DFT results

TiMnFe$_2$Co$_4$ (I4/mmm) by r2SCAN → density ρ 7.80 g/cm3, energy above the lowest-energy combination of other phases 17 meV per atom, cohesive energy (E$_{coh}$) 4.80 eV atom⁻¹, D(E$_F$) 0.23 per eV per atom
KLa$_3$GeS$_3$ (R3m) by r2SCAN+rVV10 → density ρ 4.53 g/cm3, energy above the lowest-energy combination of other phases 61 meV per atom, cohesive energy (E$_{coh}$) 5.28 eV atom⁻¹
ordered Hf$_{0.75}$Zr$_{0.25}$O$_2$ (P1) by r2SCAN → density ρ 9.33 g/cm3, energy above the lowest-energy combination of other phases 20 meV per atom, cohesive energy (E$_{coh}$) 7.73 eV atom⁻¹
MnWMoO$_6$ (Pc) by r2SCAN+U → density ρ 6.87 g/cm3, energy above the lowest-energy combination of other phases 68 meV per atom
Tl$_3$TaSe$_4$ (I$\bar{4}$3m) by PBE → density ρ 7.02 g/cm3, energy above the lowest-energy combination of other phases -62 meV per atom, cohesive energy (E$_{coh}$) 3.68 eV atom⁻¹
PbGeTe3 (R-3) by r2SCAN+rVV10 → density ρ 6.76 g/cm3, energy above the lowest-energy combination of other phases 39 meV per atom, cohesive energy (E$_{coh}$) 3.11 eV atom⁻¹, D(E$_F$) 0.44 per eV per atom
LaBe$_2$H$_7$ (P1) by r2SCAN → density ρ 2.67 g/cm3, cohesive energy (E$_{coh}$) 3.09 eV atom⁻¹
NaTiNSe (Pmmn) by r2SCAN → density ρ 4.18 g/cm3, cohesive energy (E$_{coh}$) 4.73 eV atom⁻¹
LaRu2AsP (P4/nmm) by r2SCAN → density ρ 8.05 g/cm3, energy above the lowest-energy combination of other phases 38 meV per atom, cohesive energy (E$_{coh}$) 5.56 eV atom⁻¹, D(E$_F$) 0.54 per eV per atom
Cr$_2$Ta$_4$O$_{13}$ (C2/m) by PBE → density ρ 5.85 g/cm3, energy above the lowest-energy combination of other phases 89 meV per atom, cohesive energy (E$_{coh}$) 6.81 eV atom⁻¹
CsHoS$_2$ (P6$_3$/mmc) by r2SCAN+rVV10 → density ρ 5.33 g/cm3
KLa$_2$VO$_5$ (I4/mcm) by PBE → density ρ 5.29 g/cm3, energy above the lowest-energy combination of other phases 149 meV per atom, cohesive energy (E$_{coh}$) 6.07 eV atom⁻¹
NiBe$_3$Al$_2$ (P6$_3$/mmc) by PBEsol → density ρ 3.73 g/cm3, D(E$_F$) 0.18 per eV per atom
AuI (P42/ncm) by r2SCAN+D3 → density ρ 8.32 g/cm3 [expt.: density = 8.25 g/cm³ (tetragonal)]
Ga$_5$As$_3$Te$_3$ (Cm) by PBE → density ρ 5.28 g/cm3, energy above the lowest-energy combination of other phases 18 meV per atom, cohesive energy (E$_{coh}$) 2.98 eV atom⁻¹
NiAs-type NiBi by r2SCAN → density ρ 11.56 g/cm3, energy above the lowest-energy combination of other phases 24 meV per atom, cohesive energy (E$_{coh}$) 3.44 eV atom⁻¹, D(E$_F$) 0.63 per eV per atom
ScPt$_2$In (Fm$\bar{3}$m) by PBE → density ρ 12.71 g/cm3, energy above the lowest-energy combination of other phases -3 meV per atom, cohesive energy (E$_{coh}$) 5.28 eV atom⁻¹, D(E$_F$) 0.47 per eV per atom
antiperovskite Sc$_3$AlC by r2SCAN → density ρ 3.16 g/cm3, energy above the lowest-energy combination of other phases -159 meV per atom, cohesive energy (E$_{coh}$) 5.35 eV atom⁻¹, D(E$_F$) 0.09 per eV per atom
Cu(OH)F (Cc) by r2SCAN+rVV10 → density ρ 4.21 g/cm3, cohesive energy (E$_{coh}$) 3.82 eV atom⁻¹
FrBaCrF$_5$ (I4/mmm) by r2SCAN+U+rVV10 → density ρ 5.73 g/cm3, energy above the lowest-energy combination of other phases 103 meV per atom
CsSrBrCl2 (Cmcm) by r2SCAN+rVV10 → density ρ 3.58 g/cm3, energy above the lowest-energy combination of other phases 41 meV per atom, cohesive energy (E$_{coh}$) 3.91 eV atom⁻¹
KBi2O3I (P6mm) by r2SCAN+rVV10 → density ρ 4.83 g/cm3, energy above the lowest-energy combination of other phases 153 meV per atom, cohesive energy (E$_{coh}$) 3.60 eV atom⁻¹
AgWF8 (No. 11) by r2SCAN+U → density ρ 5.32 g/cm3
CsPbCl$_3$ (P$\bar{1}$) by r2SCAN+rVV10 → density ρ 4.38 g/cm3, energy above the lowest-energy combination of other phases 35 meV per atom, cohesive energy (E$_{coh}$) 3.36 eV atom⁻¹ [expt.: CsPbCl3 (cubic perovskite, Pm-3m): density = 4.168 g/cm³ (323 K, X-ray density)]